LAK gives InAlPAs (space group R3m) a calculated widest band gap in the vicinity of the Fermi level of 1.560 eV and a calculated E_gap (HOMO-LUMO) of 1.560 eV.